Calculated properties

rhombohedral BiLi2NbO6 (No. 146) (R3 atomic arrangement with 23% mixed pairs) was studied in GGA-PBEsol, where its energy measured from that of the R3 ordering with an unlike-pair fraction of 46% equals 81.03 meV/atom.